Q: What does HSE06 give for C10H8Br2F2Sb2Pt in P-1?
A: The calculated band-gap energy is 0.53 eV.

Task: estimate the PBEsol+DMFT result for monoclinic Co3 Fe1 Mn1 Ni3 in C2/m.
Answer: maximum long-time d-shell magnetic moment in the paramagnetic phase 2.914 μB and largest instantaneous d-shell magnetic moment 3.238 μB

Q: What does SevenNet-0+D3(BJ) (machine-learned potential) give for orthorhombic Cl1 Se1 Y1 in Pmmn?
A: The modulus of rigidity (Hill average) is 10.30 GPa, the Hill-averaged Young's modulus is 27.56 GPa and the VRH Poisson's ratio is 0.337.

Q: What does PET-OMAD-S (machine-learned potential) give for BaAgZn6 in P4/mmm?
A: The atomic volume is 19.8 Å³ per atom.